Compound	Method	Result
cubic GaAs(110) on tetragonal CuInS2(110)	r²SCAN+rVV10	work of separation 1.46 J/m²; shortest distance across 2.34 Å; interface dipole -0.12 eV
tetragonal Ta3B2(110) on TiSi2(010) [Fddd]	r²SCAN+rVV10	work of separation 4.00 J/m²; shortest distance across 2.00 Å; contact potential -0.49 eV